Formula  Symmetry  System  Functional  Remark  Surface energy [J/m2]
Ti2Al5(100)  #12  d_slab = 17.0 Å  r2SCAN  -  1.98
PdIrTe3(010)  #36  d_slab = 10.4 Å  HSE06  doubtful: it includes the strain energy of another functional's geometry  0.61
AlB2-type YB2(10-11)  #191  d_slab = 6.8 Å  HSE06  doubtful: it includes the strain energy of another functional's geometry  1.94
half-Heusler ThRhSb(110)  -  d_slab = 7.0 Å  r2SCAN  -  1.18
SrSbS2I(010)  #11  d_slab = 13.1 Å  PBEsol  -  0.26
CaZnGe(10-10)  #189  d_slab = 17.9 Å  HISS  doubtful: it includes the strain energy of another functional's geometry  1.12
HfW2RuO8  Cmm2  (010) surface, 6.9 Å film  PET-OMAD-S (machine-learned potential)  -  1.09
MgIr2Sn2  P-3m1  (10-10) surface, 11.6 Å film  PBEsol  -  1.64
Sn2Ge3S2Se3(010)  #8  d_slab = 5.9 Å  TM  doubtful: it includes the strain energy of another functional's geometry  0.39
MnAl5(10-10)  #182  d_slab = 4.1 Å  PBEsol  -  1.56
MnFe3PtPd  Pmm2  (110) surface, 8.5 Å film  r²SCAN+rVV10  doubtful: it includes the strain energy of another functional's geometry  2.11
YInGaN3(100)  #4  d_slab = 10.6 Å  HSE06  -  1.58
MgHg3ZnTe5(11-20)  #160  d_slab = 9.1 Å  r²SCAN+D3(BJ)  doubtful: it includes the strain energy of another functional's geometry  0.30
Fe2Ge(10-10)  #189  d_slab = 22.8 Å  PBEsol  -  2.12
YNi4Sb2  P42/mnm  (100) surface, 3.7 Å film  PBEsol  -  1.55
CdCN2(10-10)  #166  d_slab = 4.1 Å  PET-MAD-S 1.6 (machine-learned potential)  -  1.07
Au5Ag4  I4/mmm  (100) surface, 17.3 Å film  HSE12s  doubtful: it includes the strain energy of another functional's geometry  1.01
BeCd3S4(100)  #121  d_slab = 8.4 Å  PBEsol  -  1.13
VPd2Au2  I4/mmm  (110) surface, 3.9 Å film  r²SCAN+SOC  -  1.64
ScPdIn2(110)  #12  d_slab = 11.2 Å  HSE06  doubtful: it includes the strain energy of another functional's geometry  1.08
PtNi2Si3  R3m  (11-20) surface, 5.6 Å film  HSE06  doubtful: it includes the strain energy of another functional's geometry  1.56
CrCo  Pmma  (001) surface, 4.3 Å film  r²SCAN-L  doubtful: it includes the strain energy of another functional's geometry  3.01
Pd4AgO8(110)  #12  d_slab = 15.6 Å  r²SCAN+rVV10  doubtful: it includes the strain energy of another functional's geometry  1.16
BaMg2Au(001)  #63  d_slab = 8.4 Å  r²SCAN+SOC  doubtful: it includes the strain energy of another functional's geometry  0.69
Cd2ZnSeTe2(100)  #119  d_slab = 8.8 Å  PBEsol  -  0.30
SrCa2Zn3(110)  #123  d_slab = 10.4 Å  PBEsol  -  0.69
HgZnTe2(100)  #33  d_slab = 3.8 Å  r2SCAN  -  0.18
BaScAgS2Se(110)  #63  d_slab = 7.7 Å  HSE06  -  0.38
MgTl2SiTe4(100)  #121  d_slab = 12.5 Å  r²SCAN+SOC  doubtful: it includes the strain energy of another functional's geometry  0.17
Y3CoTe  P21/m  (010) surface, 7.8 Å film  vdW-DF-cx  doubtful: it includes the strain energy of another functional's geometry  1.29
Mg2V2O7  C2/m  (110) surface, 15.1 Å film  PBEsol  -  0.63
ZrTa2(10-10)  #194  d_slab = 4.8 Å  HISS  doubtful: it includes the strain energy of another functional's geometry  2.07